DFT results

Be4SO3 (space group Imma) by r2SCAN (remark: doubtful: the cell and its end members may not have kept one structure) -> excess enthalpy over a mechanical mixture of P42/mnm BeO and P42/mnm BeS 223.8 meV atom⁻¹
ScFeGe (space group P4/nmm), Cr dopant on a Fe site (Cr(Fe)), 1 out of 8 by PBEsol -> unit-cell edge length a 3.744 Å, unit-cell edge length c 6.681 Å, ⟨d_NN⟩ (dopant site, 12-fold coordination) 2.687 Å, ΔV_atom/V_atom 0.964 %